amorphous SiO2 with 4.1 Si-CH3 per nm², C atom (bonded to 3 H and C; one of 4 alike) of intact adsorbed Hf(OEt)4, coverage 0.34 per nm²; r²SCAN ΔSCF on r²SCAN+rVV10 geometries (remark: its lab check passed, but had no case like this; one small patch, and a learned potential made the glass); core-level C 1s binding energy (from the vacuum level of the adsorbate-free surface, calibrated to one measured line) 289.41 eV
CH3CH2OH* → CH3CH2O* + H* on Ru(0001) already carrying 4.9 × 10¹⁴ C2H5/cm², 1.02 nm² cell; harmonic transition-state theory on r²SCAN+rVV10//rev-vdW-DF2 (remark: the same calculation in rev-vdW-DF2 missed its lab check on clean surfaces' barriers; the layer has a lower arrangement that the search missed; the layer rearranges into a lower form than its reference; the search may have missed a lower arrangement of the layer; any barrier to entering the layer is left out); log10 of the reaction probability per collision from the gas (300 °C, if the layer doesn't block it) -0.6
La_Ru in an amorphous Al2O3 stack between Ru(0001) electrodes, in the electrode's outer plane at interface 1, at a site bonded to 1 O + 9 Ru, 10.5×10¹³ per cm²; r2SCAN (remark: one site in one model; only its sign was checked against measurements); shift of the electron barrier (positive if the effective work function rises) 0.18 eV
a bilayer of α-In2Se3-type Ga2Te3 (fourfold side down) on α-In2Se3-type Ga2Te3 (fourfold side up) in AcBbA BcCaB stacking, sites lettered from the bottom, anions in capitals; optB86b-vdW (remark: not checked against measurements; rough, as the gap is nearly or fully closed; a layer's own planes slip at some shifts, so it may keep its form only by symmetry); valence band maximum relative to the vacuum above -5.223 eV; conduction band minimum relative to the vacuum above -5.139 eV
excess oxygen atom in a-Ni55W45, in one cell, at the highest saddle of the easiest endless path, with nearby atoms Ni 1.85, W 2.01, W 2.10, W 2.25 Å away, without zero-point energy; RPBE on rescaled r²SCAN geometries (remark: not checked against measurements; a cell of the glass isn't fully settled; the settled glass's own saddles weren't calculated, which makes the barrier unsure; for H in metallic glasses such barriers are mostly above the measured ones; a learned potential made the glass); activation energy of permeation (per atom, from triplet O2 gas) 0.01 eV
amorphous InGaZnO4 with a surface OH density of 6.9 nm⁻², surface O atom (bonded to 2 Ga and In, and to In of the adsorbate; 2.7 Å below the adsorbate-free surface's top heavy atom) beside the adsorbed product of the step O-InCl2* + H2O → O-InCl(OH)* + HCl (earlier: InCl3 monomer binds at O-H and loses Cl as HCl), coverage 0.86 per nm²; r²SCAN+rVV10 (remark: one small patch, and a learned potential made the glass; the surface is metastable, as it has a lower form; the product may have lower forms); shortest bond length O-Ga 1.91 Å; longest bond length O-Ga 1.95 Å; bond length O-In 2.14 Å; bond length O-In (to the adsorbate) 2.28 Å
clean, distorted cubic TaN(100) surface, reacted Sn(NMe2)4 (split into C6H18N3Sn (on Ta) and C2H6N (on Ta)), coverage 0.65 per nm²; r²SCAN on r²SCAN+rVV10 geometries (remark: the thin slab distorts; the surface is metastable, as it has a lower form; other products may be lower); work function with the adsorbate 2.83 eV
hydroxylated monoclinic HfO2(-111), with 2.3 terminal OH, 2.3 bridging OH and 2.3 H2O per nm², recoil ejection of Hf from the surface, kick along the outward normal to the Hf atom, which has 6 Hf-O bonds to the surface and lies 2.31 Å below the highest atom, 1.31 nm² cell at 0 K; r²SCAN molecular dynamics (remark: not checked against measurements; may be off, as the trajectory didn't conserve energy well; it passes close to another atom; a weaker kick sends it skimming sideways, and might free it in the end; from the kinematics of one elastic head-on hit from behind, so not a sputtering threshold); minimum He ion energy to give the threshold recoil 237 eV; minimum Ne ion energy to give the threshold recoil 55.6 eV; minimum Ar ion energy to give the threshold recoil 34.0 eV; minimum Kr ion energy to give the threshold recoil 23.3 eV; minimum Xe ion energy to give the threshold recoil 20.8 eV; minimum electron energy to give the threshold recoil 885 keV
zinc-blende GaAs (space group F-43m), N on As's site next to S on As's site, charge 0, spin 1/2, about Cs symmetry, nucleus: S with 4 Ga at 2.42 to 2.72 Å, part of the defect, 2.72 Å from the atom with the most spin; HSE06 (remark: this charge is never the stable one; probably depends on the cell's size); quadrupole coupling eQVzz/h of ³³S 8.09 MHz; field-gradient asymmetry η 0.10; net spin on the atom (in its Voronoi cell) 0.054 electrons; net s spin on the atom (in its PAW sphere) 0.014 electrons; net p spin on the atom (in its PAW sphere) 0.014 electrons; net d spin on the atom (in its PAW sphere) 0.003 electrons
F-doped Σ9 (114)[1-10] symmetric tilt grain boundary in bcc W, interstitial, 2.35 solute atoms per nm²; PBEsol + spin-orbit coupling + Landauer transport (remark: the same calculation in r2SCAN missed its lab check on pure metals' clean boundaries; the functionals differ widely on the added resistance; may not be converged); specific resistance added to the clean boundary's 0.23 fΩ m²; specific resistance 1.83 fΩ m²; mean electron reflection probability 59.6 %; Landauer conductance per area 0.3260 ×10¹⁵ S/m²
ZrSiO4 glass, reaction Si-O + H2 → Si-H + H-O of one molecule with one Si-O bond, lowest found in a search over such bonds; r²SCAN+rVV10 (remark: this method missed its lab check on reaction energies; a learned potential made the glass; the search is unsure in glasses with a metal); reaction energy (from the free gas and the empty glass, negative if favourable) 0.48 eV
CH3CH2OH* + Cl* → CH3CH2O* + HCl* over Ir(111) at an Cl precoverage of 7.8 per nm², 1.03 nm² cell; rev-vdW-DF2 (remark: this method missed its lab check on clean surfaces' barriers; the layer rearranges into a higher form than its reference, and a lower one may exist; the barrier may be too high, as the path starts above the reactants' lowest state; the search may have missed a lower arrangement of the layer); activation barrier from the separately adsorbed reactants 1.37 eV; reverse activation barrier from the separately adsorbed products 0.42 eV
wurtzite BeO (space group P63mc, no. 186), Li–F complex (Li_Be–F_O), in its lowest form at each charge; HSEsol (remark: the pair may not be bound; not checked against measurements); transition level above valence band (0/-2) 8.63 eV; pressure coefficient of the transition level's height above the valence band (0/-2) 29 meV/GPa; pressure coefficient of the transition level's depth below the conduction band (0/-2) 21 meV/GPa
the reaction Al(EtCp)I* → AlI* + (EtCp)* on Al-terminated NiAl(100); r²SCAN+rVV10//rev-vdW-DF2 (remark: this method puts whole depositions too far uphill; an adsorbate's ring lies on the surface, and has nearly left its metal); reaction energy (each species adsorbed separately) -1.04 eV
alpha-Al2O3 (space group R-3c, no. 167), Zn–C complex (Zn_Al–C_Al), charge +3, spin 3/2, about C3 symmetry, nucleus: C with 3 O at 1.29 Å, part of the defect, 2.86 Å from the atom with the most spin; r²SCAN on HSE06 geometries (remark: a state with opposed spins is lower; the ground state is unsure; in a test radical the isotropic part was over 25% off the all-electron value); isotropic ¹³C hyperfine coupling a 0.16 MHz; axial ¹³C hyperfine coupling b (A∥ = a + 2b) 0.26 MHz
V_N near the Si3N4/Si(111) interface, 2.4 Å into the amorphous Si3N4 from interface 1, at a site bonded to 3 Si; TASK (remark: one site in one model; the defect moves or rebonds away from this site; the same calculation in HSE06 missed its lab check); effective correlation energy U (charge 0) -2.79 eV
ZrO2 glass, reaction Zr-O + HBr → Zr-Br + H-O of one molecule with one Zr-O bond, at one 2.38 Å bond picked as typical, with the attacked Zr bonded to 6 O, and the leaving O to 4 Zr at angles of 86°, 92° and 92° to the bond; PBE0-D3(BJ) on r²SCAN+rVV10 geometries (remark: the same calculation in r2SCAN+rVV10 missed its lab check on reaction energies; a learned potential made the glass; other bonds change too; the search is unsure in glasses with a metal; the molecule falls apart with no barrier); reaction energy (from the free gas and the empty glass, negative if favourable) 1.55 eV
wurtzite GaN (space group P63mc, no. 186), Sc–Mn complex (Sc_Ga–Mn_Ga), charge +1, spin 3/2, about Cs symmetry, nucleus: Ga with 4 N at 1.93 to 1.97 Å, 3.19 Å from the atom with the most spin, mean of 2 alike; DD-PBE0 on HSE06 geometries (remark: the isotropic part lacks core polarization); isotropic ⁶⁹Ga hyperfine coupling a 28.5 MHz; axial ⁶⁹Ga hyperfine coupling b (A∥ = a + 2b) 2.05 MHz
adsorbed CO2 on Si-terminated Mo3Si(110) carrying 17.0 pre-adsorbed O per nm², 1.35 nm² cell; optB88-vdW//rev-vdW-DF2 (remark: the same calculation in rev-vdW-DF2 missed its lab check on clean surfaces; the surface itself rearranges; the layer rearranges into a lower form than its reference; an adsorbed state may be short-lived; the layer has a lower arrangement that the search missed; the search may have missed a lower arrangement of the layer; may include a further rebuilding of the surface); adsorption energy (negative if bound) -0.39 eV
Mn in place of one Mo atom 0.7 Å below the Mo(111) surface; rev-vdW-DF2 (remark: this method missed its lab check on pure metals); substitution energy (Mn taken from a free Mn atom, Mo returned to solid Mo) -3.80 eV; segregation energy (from the like site 5.2 Å deep, negative if this site is favored) -0.50 eV
RuO2 (space group P42/mnm, no. 136), bound N–vacancy pair, with the vacancy on the Ru site,, N next to 1 O, one O atom moved from its own site to a site of Ru; r²SCAN+rVV10 on rescaled r²SCAN geometries (remark: not checked against measurements; run without spin, though r2SCAN would give the crystal moments); binding energy of interstitial N to the vacancy (positive if they attract, without zero-point energy) 2.79 eV; binding energy of interstitial N to the vacancy (positive if they attract, with zero-point energy from r2SCAN) 2.76 eV
β-Ga2O3 (space group C2/m, no. 12), Zn–Mg complex (Zn_Ga–Mg_Ga), charge 0, spin 1, on the Ga site with 4 O at a mean 1.84 Å and the Ga site with 6 O at a mean 2.00 Å, about C1 symmetry, nucleus: Mg with 6 O at 2.01 to 2.13 Å, part of the defect, 2.07 Å from the atom with the most spin; PBEsol on HSE06 geometries (remark: the ground state is unsure; the isotropic part lacks core polarization); isotropic ²⁵Mg hyperfine coupling a 1.05 MHz; axial ²⁵Mg hyperfine coupling b (A∥ = a + 2b) -0.10 MHz
homogeneous gas reaction in which ReF6 and BCl3 swap ligands to yield ReClF5 and BCl2F; PW6B95-D3(BJ)//ωB97X-D3(BJ) (remark: not checked against measurements; strong spin-orbit coupling is left out); transition-state enthalpy at 298 K (relative to the separated reactants, doublet path, step 1 of 2) 80.5 kJ/mol
amorphous In-Ga oxide (In:Ga = 1:5), Ga atom (bonded to 5 O; 3.79 Å from the defect) at an O vacancy holding one H (charge -1; as H on metal; the missing O was bonded to 3 Ga; nearest metals Ga at 1.9 Å, Ga at 2.1 Å, Ga at 2.2 Å, Ga at 3.2 Å and Ga at 3.3 Å); LAK on r²SCAN geometries (remark: such values missed their lab check; a learned potential made the glass; metals trap two of the electrons, and in HSE06 such forms are almost never as stable as charge +1); quadrupole coupling C_Q of ⁷¹Ga 15.0 MHz
CoSi2 (space group Fm-3m, no. 225), Rh_i migration; r2SCAN; Bader charge of Rh (at the transition state) -0.89 e; magnetic moment of Rh (at the transition state) 0.02 μB; relaxation volume (at the transition state) 16.7 Å³; shortest Rh-Si distance (at the transition state) 2.33 Å; shortest Rh-Co distance (at the transition state) 2.63 Å
S substituting for Al at the Σ3 (112)[1-10] symmetric tilt grain boundary in L12 Al3Sc, 1.22 solute atoms per nm²; r²SCAN + Landauer transport (remark: this method missed its lab check on pure metals' clean boundaries; may not be converged); specific resistance added to the clean boundary's 0.010 fΩ m²; specific resistance 1.79 fΩ m²; mean electron reflection probability 50.1 %; Landauer conductance per area 0.2802 ×10¹⁵ S/m²
ordered Mg0.5Zn0.5O (space group Pmc21, no. 26), Ru interstitial, an ordered alloy, with the pure elements as reservoirs; rev-vdW-DF2 with HSE06 band edges (remark: a lower state may be missing; an unsure finite-size correction; not checked against measurements); formation energy with Fermi level in mid gap 4.44 eV; most stable charge with Fermi level in mid gap 2 e
Σ3 symmetric tilt grain boundary with (111) boundary plane and [1-10] tilt axis in CsCl-type RuAl, pulled along its normal at 0 K with the lateral lattice held, 28-site bicrystal 4.2 Å across at its narrowest with boundaries 12 Å apart, 450 eV cutoff, strain counted from the clean bicrystal's length, tension positive; RPBE; normal stress (at 15.75% strain) 25.0 GPa; normal stress (at 16.5% strain) 24.7 GPa
rearranged form of amorphous Si3N4 with F and NH, one impact of a neutral 25 eV H atom, incident along the normal, aimed at a point 0.1 Å from the highest Si atom, on a line that passes 0.69 Å from F 0.6 Å above the top and 0.10 Å from Si 0.8 Å below the top, slab at 0 K, depths below the host's highest atom, negative above it; r²SCAN molecular dynamics (remark: one trajectory, not a mean; a learned potential made the glass); kinetic energy of the slab (at 57 fs) 1.40 eV
amorphous Ga-Zn-O with Ga:Zn = 1:5, O atom (of those within 4 Å) whose 1s level changes most at an O vacancy holding one H (charge -1; with two electrons trapped on metals); HSE06 ΔSCF on r²SCAN geometries (remark: not checked against measurements; a learned potential made the glass; without the cell's charged background, about 0.2 eV higher per unit of positive charge; some sites may ionize in a larger cell; some sites aren't minima in HSE06; most sites are probably less stable than at charge +1); core-level O 1s binding-energy shift (relative to its element's mean in the defect-free film, mean over 25 sites) -0.34 eV; core-level O 1s binding-energy shift (relative to its element's mean in the defect-free film, lowest of 25 sites) -1.22 eV; core-level O 1s binding-energy shift (relative to its element's mean in the defect-free film, highest of 25 sites) 0.96 eV; core-level O 1s binding-energy shift (relative to its element's mean in the defect-free film, mean over the 3 sites where it's bonded to 1 Ga and 2 Zn) -0.81 eV; core-level O 1s binding-energy shift (relative to its element's mean in the defect-free film, mean over the 9 sites where it's bonded to 1 Ga and 3 Zn) -0.06 eV; core-level O 1s binding-energy shift (relative to its element's mean in the defect-free film, mean over the 7 sites where it's bonded to 4 Zn) -0.54 eV
A-La2O3, Au incorporated on the La sublattice; r²SCAN with HSE06 band edges (remark: spin-orbit coupling matters here, and is left out; less sure for a partly filled d or f shell; r2SCAN misplaces the host's 4f levels; the carriers may be the host's own; a charge may not be stable; the host's gap may be too narrow); transition level above valence band (+4/+3) 0.45 eV; transition level below conduction band (+4/+3) 4.84 eV; transition level above valence band (+3/+2) 0.72 eV; transition level below conduction band (+3/+2) 4.56 eV; transition level above valence band (+2/0) 1.17 eV; transition level below conduction band (+2/0) 4.12 eV
Ca:Hf0.75Zr0.25O2 in the antipolar Pbca phase, 3.12 cation% Ca, with compensating V_O on 1.56% of O sites, stress-free, one quasi-random Hf23Zr8CaO63 cell; HSE06 on r²SCAN+rVV10 geometries (remark: not checked against measurements); theoretical band gap (counting any defect levels) 5.48 eV